## monoclinic NaKSO$_4$ [Cc]
HSE06 results
calculated direct band gap: 6.95 eV

## tetragonal cesium silver telluride (CsAgTe) [P4/nmm]
r2SCAN results
average volume per atom: 36 Å3/atom

## SrBeC4 [R32]
r2SCAN results
calculated E$_{gap}$: 3.7 eV

## rhombohedral Mn$_2$Ge$_3$O$_8$ [R$\bar{3}$m], element: Ge
harmonic phonons (r²SCAN+U+rVV10, with PBEsol+U's Born charges) results
r2SCAN+U rms vibrational amplitude of Ge per Cartesian direction at 0 K: 0.0333 Å
r2SCAN+U rms vibrational amplitude of Ge per Cartesian direction at 298 K: 0.059 Å

## tetragonal YbCoGa$_5$ intermetallic [P4/mmm]
r2SCAN results
bulk elastic modulus: 93 GPa

## tetragonal CrMnSn$_4$ intermetallic [P4/nbm]
r2SCAN results
average volume per atom: 21 Å3/atom

## tetragonal In$_5$PbBi$_4$ intermetallic [I$\bar{4}$]
r2SCAN results
average volume per atom: 38 Å3/atom

## beta-Ga2O3 [C2/m]
HSE06 results
calculated direct band gap: 4.17 eV
ρ: 5.91 g/cm³
energy relative to the most stable decomposition products: -320 meV atom⁻¹
experimental value: smallest direct gap 4.9 eV (β, ARPES), density 5.88 g/cm³ (beta)

## Li3AlS3 [P1]
HSE06 results
calculated direct band gap: 5.21 eV

## cubic ytterbium nickel aluminum oxide (Yb$_6$Ni$_3$Al$_7$O$_{24}$) [I$\bar{4}$3d]
r²SCAN+U results
average volume per atom: 11 Å3/atom

## arsenopyrite-type FeAsSe
r2SCAN results
formation energy: -0.2 eV atom⁻¹

## NiCoO2 [P4/mmm]
r²SCAN+U+rVV10 results
largest atomic magnetic moment: 2.58 μ_B
magnetization: 0.00 T
energy by which FM order is favored over the best competing order: -91 meV per magnetic atom

## rhombohedral calcium zirconium nitride (CaZr$_2$N$_2$) [R$\bar{3}$m]
r2SCAN results
formation energy: -1.4 eV atom⁻¹

## orthorhombic vanadium cobalt boride (V$_3$CoB$_2$) [Amm2]
PBE results
largest atomic magnetic moment: 1.07 μ_B
magnetization: 0.09 T
magnitude of the spin polarization at the Fermi level: 31 %

## tetragonal Na$_2$Au intermetallic [I4/mcm]
r2SCAN results
bulk elastic modulus: 27 GPa

## rhombohedral rubidium bismuth hafnium oxide (RbBiHf$_2$O$_6$) [R3]
HSEsol results
net spin moment: 0.0 Bohr magnetons per atom

## TlCdSbTe3 [R3m]
r²SCAN+rVV10 results
bulk elastic modulus: 36 GPa

## Li11Bi2I5 [R3m]
HSE06 results
calculated direct band gap: 2.10 eV

## tetragonal BeP$_2$O$_6$ [P4$_3$2$_1$2]
evGW0 results
calculated E$_{gap}$: 10.3 eV

## LuPaAs2 [P4/nmm]
r2SCAN results
formation energy: -1.4 eV atom⁻¹

## LiCrMnGe [F-43m]
r2SCAN results
ρ: 5.52 g/cm³
E$_{coh}$: 3.26 eV atom⁻¹
density of states at the Fermi energy: 0.364 per eV per atom

## double perovskite ReMnCa$_2$O$_6$
r²SCAN+U results
ρ: 5.83 g/cm³
energy relative to the most stable decomposition products: -34 meV atom⁻¹

## tetragonal tin rhenium fluoride (SnReF$_8$) [P4/mmm], transition: Néel
r²SCAN linear response, Monte Carlo results
linear-response Néel temperature T$_N$: 229 K

## orthorhombic lithium manganese fluoride (LiMnF$_3$) [Pna2$_1$]
PBE results
largest atomic magnetic moment: 4.11 μ_B
magnetization: 0.00 T
energy by which FM order is favored over the best competing order: -24 meV per magnetic atom